Computed values

hybrid DFT (HSE06) gives a germanium substitutional on lanthanum (GeLa) in hexagonal La<sub>2</sub>O<sub>3</sub> (charge 0, spin 1/2, about C3v symmetry, nucleus: La with 7 O at 2.36 to 2.76 Å, 3.91 Å from the atom with the most spin, mean of 6 alike) (remark: this charge is never the stable one; the isotropic part lacks core polarization) an isotropic ¹³⁹La hyperfine coupling a of 8.21 MHz and an axial ¹³⁹La hyperfine coupling b (A∥ = a + 2b) of 1.22 MHz.